| compound | symmetry | lab value | theory | remark | formation energy [eV atom⁻¹] |
|---|---|---|---|---|---|
| MoRuAu | I4mm, tetragonal | - | DFT (PBEsol) | - | 0.22 |
| ordered Pb$_{2}$PI$_{0.5}$Br$_{0.5}$ | P2/m, monoclinic | - | hybrid DFT (HSE06) | - | -0.35 |
| RuIrGa2 | P4/mmm | - | MS1 | - | -0.45 |
| Rb$_{2}$SnCd$_{2}$Te$_{4}$ | C2/m, monoclinic | - | r2SCAN+SOC | - | -0.76 |
| iron tetraboride (FeB$_{4}$) | Immm, orthorhombic | - | RPA@r2SCAN | - | -0.06 |
| ordered Zn$_{0.4}$Cd$_{0.6}$S$_{0.4}$Te$_{0.6}$ | Imm2, orthorhombic | - | DFT (r2SCAN) | - | -0.66 |
| sodium hydrogen selenide (NaHSe) | C2, monoclinic | NaHSe (II, R-3m): formation enthalpy = -27.8 kcal/mol | DFT (r2SCAN) | - | -0.70 |
| InGa$_{3}$NAs$_{3}$ | Pm, monoclinic | - | rSCAN | doubtful: it includes the strain energy of another functional's geometry | -0.29 |